Task: estimate the r2SCAN + SOC result for C$_{14}$H$_{10}$O$_5$ [P$\bar{1}$, #2].
Answer: valence spin splitting 0.00 meV, valence spin splitting coefficient α 0.00 eV Å, conduction spin splitting 0.00 meV and conduction spin splitting coefficient α 0.00 eV Å